{"compound": "germanium (100) surface (2×1) whose dimers each carry one hydrogen atom and one OH group, with all the groups on the same side of the row", "system": "C atom (in C6H18HfN3; bonded to 3 H and N; one of 6 alike) of the adsorbed product of the step O-H* + Hf(NMe2)4 → O-Hf(NMe2)3* + HNMe2, areal coverage of 0.78 per square nanometer", "method": "HSE06 ΔSCF on r2SCAN+rVV10 geometries", "remark": "not checked against measurements; the product may have lower forms", "core-level C 1s binding-energy shift (relative to C bonded to 3 H and N in gaseous Hf(NMe2)4, a mean over 8 such atoms) [eV]": -0.65}
{"compound": "α-cristobalite SiO2(101) with 4.9 single silanols per nm²", "system": "C atom (in C5H7CuO2; bonded to 3 H and C; one of 2 alike) of the adsorbed product of the step O-H* + Cu(acac)2 → O-Cu(acac)* + Hacac, coverage 0.61 per nm²", "method": "r2SCAN ΔSCF on r2SCAN+rVV10 geometries", "remark": "not checked against measurements; the product may have lower forms", "core-level C 1s binding-energy shift (relative to C bonded to 4 H in gaseous CH4) [eV]": 0.06, "initial-state part of the C 1s shift (relative to C bonded to 4 H in gaseous CH4) [eV]": 1.53, "final-state (screening) part of the C 1s shift (relative to C bonded to 4 H in gaseous CH4) [eV]": -1.47}
{"compound": "pristine monoclinic HfO2(001)", "system": "C atom (in C4F4; bonded to F and C, and to O of the surface) of reacted hexafluorobutadiene (split into C4F4 (on Hf and O) and 2 × F (on Hf)), areal coverage of 0.95 per square nanometer", "method": "PBEsol ΔSCF on r2SCAN+rVV10 geometries", "remark": "not checked against measurements; the surface is metastable, as it has a lower form; other products may be lower; less sure, as electrons probably drifted into a level that the hole pulls down", "core-level C 1s binding-energy shift (relative to C bonded to 2 F and C in gaseous C4F6) [eV]": -0.53}
{"compound": "cubic diamond (carbon)", "system": "point defect Ni_C, charge +2, atom: C with 3 C at 1.50 Å and 1 Ni at 1.77 Å, 1.8 Å from the defect", "method": "HSE06 ΔSCF on r2SCAN geometries", "remark": "such values missed their lab check; one k-point can split like atoms by about 0.3 eV; less sure, as charge may have moved towards the hole", "core-level C 1s binding-energy shift (relative to the perfect crystal) [eV]": 1.40}
{"compound": "amorphous Si3N4 with areal densities of 4.3 × 10¹⁴ NH2/cm² and 4.3 × 10¹⁴ NH/cm²", "system": "C atom (in C11H20O2; bonded to 4 C; C-C 1.52 to 1.54 Å) of reacted 2,2,6,6-tetramethyl-3,5-heptanedione (enol) (inserted into a surface Si-N bond), areal coverage of 0.43 per square nanometer", "method": "r2SCAN ΔSCF on r2SCAN+rVV10 geometries", "remark": "not checked against measurements; one small patch, and a learned potential made the glass; the surface is metastable, as it has a lower form; other products may be lower", "core-level C 1s binding-energy shift (relative to C bonded to 4 C in gaseous Hthd, 1.51, 1.53, 1.54 and 1.54 Å from its heavy neighbours) [eV]": -1.28, "initial-state part of the C 1s shift (relative to C bonded to 4 C in gaseous Hthd, 1.51, 1.53, 1.54 and 1.54 Å from its heavy neighbours) [eV]": -0.52, "final-state (screening) part of the C 1s shift (relative to C bonded to 4 C in gaseous Hthd, 1.51, 1.53, 1.54 and 1.54 Å from its heavy neighbours) [eV]": -0.76}
{"compound": "clean MgO(100) surface", "system": "C atom (bonded to H and 2 C; one of 5 alike) of intact adsorbed aniline, areal coverage of 0.71 per square nanometer", "method": "r2SCAN ΔSCF on r2SCAN+rVV10 geometries", "remark": "not checked against measurements", "core-level C 1s binding-energy shift (relative to C bonded to H and 2 C in gaseous aniline, a mean over 5 such atoms) [eV]": -0.30, "initial-state part of the C 1s shift (relative to C bonded to H and 2 C in gaseous aniline, a mean over 5 such atoms) [eV]": 0.66, "final-state (screening) part of the C 1s shift (relative to C bonded to H and 2 C in gaseous aniline, a mean over 5 such atoms) [eV]": -0.96}
{"compound": "Mo(110), with half a layer of O in threefold hollows (2×1)", "system": "C atom (bonded to H, 2 C and Ru; one of 4 alike) of intact adsorbed tricarbonyl(1,3-cyclohexadiene)ruthenium, coverage 0.89 per nm²", "method": "r2SCAN ΔSCF on r2SCAN+rVV10 geometries", "remark": "not checked against measurements; a bond of the surface opens", "core-level C 1s binding-energy shift (relative to C bonded to H, 2 C and Ru in gaseous Ru(chd)(CO)3, a mean over 4 such atoms, after adding the adsorbate-free surface's work function) [eV]": -1.37, "initial-state part of the C 1s shift (relative to C bonded to H, 2 C and Ru in gaseous Ru(chd)(CO)3, a mean over 4 such atoms, after adding the adsorbate-free surface's work function) [eV]": 0.90, "final-state (screening) part of the C 1s shift (relative to C bonded to H, 2 C and Ru in gaseous Ru(chd)(CO)3, a mean over 4 such atoms, after adding the adsorbate-free surface's work function) [eV]": -2.27}
{"compound": "clean Ir(111) surface", "system": "C atom (bonded to 2 H, N and C; C-N 1.47 Å, C-C 1.52 Å; one of 3 alike) of intact adsorbed Zr(NEtMe)4, areal coverage of 0.63 per square nanometer", "method": "r2SCAN ΔSCF on r2SCAN+rVV10 geometries", "remark": "not checked against measurements", "core-level C 1s binding-energy shift (relative to C bonded to 2 H, N and C in gaseous Zr(NEtMe)4, after adding the adsorbate-free surface's work function) [eV]": -0.58, "initial-state part of the C 1s shift (relative to C bonded to 2 H, N and C in gaseous Zr(NEtMe)4, after adding the adsorbate-free surface's work function) [eV]": 1.84, "final-state (screening) part of the C 1s shift (relative to C bonded to 2 H, N and C in gaseous Zr(NEtMe)4, after adding the adsorbate-free surface's work function) [eV]": -2.42}
{"compound": "bare amorphous InGaZnO4", "system": "C atom (bonded to 3 H and N; one of 6 alike) of intact adsorbed ZrCp(NMe2)3, coverage 0.86 per nm²", "method": "PBEsol ΔSCF on r2SCAN+rVV10 geometries", "remark": "not checked against measurements; one small patch, and a learned potential made the glass; at best metastable, as a reacted form is lower", "core-level C 1s binding-energy shift (relative to C bonded to 3 H and N in gaseous ZrCp(NMe2)3) [eV]": 0.13}
{"compound": "H-covered Ru(0001) (θ = 1 ML, fcc sites)", "system": "C atom (in a molecule with no bond to the surface; bonded to 2 H and 2 C; one of 2 alike) of intact adsorbed Ru(EtCp)2, areal coverage of 0.99 per square nanometer", "method": "RPBE ΔSCF on r2SCAN+rVV10 geometries", "remark": "not checked against measurements", "core-level C 1s binding-energy shift (relative to C bonded to 2 H and 2 C in gaseous Ru(EtCp)2, after adding the adsorbate-free surface's work function) [eV]": -1.03}
{"compound": "clean TiN(100) surface", "system": "C atom (in C2H5; bonded to 2 H and C, and to Ti of the surface) of the adsorbed product of the step AlEt3 → AlEt2* + Et*, areal coverage of 0.86 per square nanometer", "method": "RPBE ΔSCF on r2SCAN+rVV10 geometries", "remark": "not checked against measurements; the product may have lower forms", "core-level C 1s binding-energy shift (relative to C bonded to 3 H and C in gaseous AlEt3, after adding the adsorbate-free surface's work function) [eV]": -4.37}
{"compound": "pristine monoclinic ZrO2(-111)", "system": "C atom (in C2H5; bonded to 2 H and C, and to Zr of the surface; C-C 1.53 Å, C-surface Zr 2.39 Å) of the adsorbed product of the step ZnEt* → Zn* + Et* (earlier: ZnEt2 dissociates at its bond to Et), areal coverage of 0.75 per square nanometer", "method": "r2SCAN ΔSCF on r2SCAN+rVV10 geometries", "remark": "not checked against measurements; the product may have lower forms", "core-level C 1s binding-energy shift (relative to C bonded to 3 H and C in gaseous ZnEt2) [eV]": -2.27, "initial-state part of the C 1s shift (relative to C bonded to 3 H and C in gaseous ZnEt2) [eV]": 0.01, "final-state (screening) part of the C 1s shift (relative to C bonded to 3 H and C in gaseous ZnEt2) [eV]": -2.28}